Calculated properties

When Zr$_{2}$Sc$_{3}$N$_{5}$ in Immm is calculated with DFT-r2SCAN, the net magnetic moment is 0.00 μB/atom.
We ran DFT-HSE06 on cubic SrGeO$_{3}$ and found that its net magnetic moment is 0.00 μB/atom.